According to DFT (PBE), LaAgSi (space group I4₁md) has a calculated bandgap of 0.00 eV.
According to r²SCAN+U, CaMnO₂ (space group I4₁/amd) has a highest magnetic moment on any atom of 4.20 μB, a spontaneous magnetization of 0.00 T and an energy change from FM to the most stable non-FM ordering of -30 meV per magnetic atom.